{"compound": "TiN(111), with a full layer of NH in the places of the next N versus amorphous HfO2 with 6.7 OH per nm²", "system": "initial uptake of MoO2Cl2 with no inhibitor, precursor at 10 Pa", "method": "transition-state theory on optB88-vdW//r²SCAN+rVV10 (no better than guessing on published processes)", "remark": "r2SCAN+rVV10 missed its lab check on sticking probabilities; first steps on ideal surfaces, not a film's selectivity; one patch of a glass that a learned potential made; the limits are for a further step that takes 1 s or no time; this approach missed its lab check on selectivity", "lower limit of log10 of the uptake rate on NH-covered TiN over that on HfO2 (250 °C)": -6.3, "lower limit of log10 of the uptake rate on NH-covered TiN over that on HfO2 (400 °C)": -5.9, "lower limit of log10 of the uptake rate on NH-covered TiN over that on HfO2 (550 °C)": -5.5, "upper limit of log10 of the uptake rate on NH-covered TiN over that on HfO2 (250 °C)": -2.3, "upper limit of log10 of the uptake rate on NH-covered TiN over that on HfO2 (400 °C)": -2.6, "upper limit of log10 of the uptake rate on NH-covered TiN over that on HfO2 (550 °C)": -2.8}